DFT results

According to r2SCAN+rVV10, SnRb₂As₂ (space group Ibam, #72) has an E_form of -0.55 eV atom⁻¹.
At the HSEsol level, ordered Mg₀.₅Cd₀.₅Se₀.₅S₀.₅ (space group P3m1, #156) shows an E_form of -1.12 eV atom⁻¹.
According to r2SCAN, Mo5HgB4 (space group Pmmm) has an E_form of -0.28 eV atom⁻¹.
According to HSE06+D3, ordered Hg₀.₂Cd₀.₈Se (space group R3m, #160) has an E_form of -0.61 eV atom⁻¹.
At the r2SCAN+rVV10 level, rubidium metatitanate (space group Cmce, #64) (spin-restricted) shows an E_form of -2.66 eV atom⁻¹.
According to r2SCAN+rVV10, MoPd4 (space group R-3m) has an E_form of -0.02 eV atom⁻¹.
At the r2SCAN+rVV10 level, ThCr2Si2-type Ru₂BaAs₂ (spin-restricted) shows an E_form of -0.81 eV atom⁻¹.
At the r2SCAN level, Be₂Hf (space group P6/mmm, #191) shows an E_form of -0.20 eV atom⁻¹.
At the r2SCAN+rVV10 level, BiAsTeSe2 (space group R3m) shows an E_form of -0.23 eV atom⁻¹.
According to r2SCAN, Co₂Fe₃Er (space group P6/mmm, #191) has an E_form of -0.12 eV atom⁻¹.
At the r2SCAN level, Sc₃AsS (space group Pnma, #62) shows an E_form of -1.50 eV atom⁻¹.
At the r2SCAN level, lithium samarium double tungstate (space group I4̄, #82) shows an E_form of -2.72 eV atom⁻¹.